Computed values

N2 Pb1 Ti1 (space group R-3m, No. 166) by DFT (LDA) -> heat of formation -0.75 eV atom⁻¹